{"formula": "Na3Cu3Sb2", "sg": "R-3m", "xc": "r2SCAN meta-GGA", "minimum copper–antimony bond distance d_min [Å]": 2.53, "minimum sodium–antimony bond distance d_min [Å]": 3.11}
{"formula": "Ba8P4OF2", "sg": "I4/mmm", "xc": "r2SCAN+rVV10", "minimum barium–oxygen bond distance d_min [Å]": 2.52, "minimum barium–fluorine bond distance d_min [Å]": 2.56, "minimum barium–phosphorus bond distance d_min [Å]": 3.16}
{"formula": "ScZrRhPd", "sg": "F-43m", "xc": "r2SCAN meta-GGA", "minimum scandium–palladium bond distance d_min [Å]": 2.84, "minimum scandium–rhodium bond distance d_min [Å]": 2.84, "minimum zirconium–rhodium bond distance d_min [Å]": 2.84}
{"formula": "Mg3MnAu12", "sg": "P4/mmm", "xc": "r2SCAN meta-GGA", "shortest Au–Au distance [Å]": 2.89, "minimum manganese–gold bond distance d_min [Å]": 2.89, "minimum magnesium–gold bond distance d_min [Å]": 2.90}
{"formula": "Tl3Ca2SbO6", "sg": "C2/m", "xc": "r2SCAN meta-GGA", "minimum antimony–oxygen bond distance d_min [Å]": 2.01, "minimum calcium–oxygen bond distance d_min [Å]": 2.35, "minimum thallium–oxygen bond distance d_min [Å]": 2.74}
{"formula": "Li3Bi7S12", "sg": "C2/m", "xc": "r2SCAN meta-GGA", "minimum lithium–sulfur bond distance d_min [Å]": 2.52, "minimum bismuth–sulfur bond distance d_min [Å]": 2.58}
{"formula": "TiMoSn", "sg": "I4/mmm", "xc": "r2SCAN meta-GGA", "shortest Mo–Mo distance [Å]": 2.73, "minimum titanium–molybdenum bond distance d_min [Å]": 2.75, "minimum titanium–tin bond distance d_min [Å]": 2.87}
{"formula": "Na2PaUO6", "sg": "P21/c", "xc": "r2SCAN meta-GGA", "minimum uranium–oxygen bond distance d_min [Å]": 2.15, "minimum protactinium–oxygen bond distance d_min [Å]": 2.18, "minimum sodium–oxygen bond distance d_min [Å]": 2.38}
{"formula": "Zr5Ni4Al", "sg": "P4/m", "xc": "r2SCAN meta-GGA", "shortest Ni–Ni distance [Å]": 2.58, "minimum zirconium–nickel bond distance d_min [Å]": 2.64, "minimum nickel–aluminum bond distance d_min [Å]": 2.86}
{"formula": "Na2Cu2ThS4", "sg": "C2/m", "xc": "r2SCAN meta-GGA", "minimum copper–sulfur bond distance d_min [Å]": 2.34, "minimum thorium–sulfur bond distance d_min [Å]": 2.78, "minimum sodium–sulfur bond distance d_min [Å]": 2.87}
{"formula": "ZrOsGe", "sg": "P-62m", "xc": "r2SCAN meta-GGA", "minimum osmium–germanium bond distance d_min [Å]": 2.52, "minimum zirconium–germanium bond distance d_min [Å]": 2.78}
{"formula": "Ca4AsTe2Br", "sg": "P2/m", "xc": "r2SCAN+rVV10", "minimum calcium–arsenic bond distance d_min [Å]": 2.91, "minimum calcium–tellurium bond distance d_min [Å]": 3.06, "minimum calcium–bromine bond distance d_min [Å]": 3.09}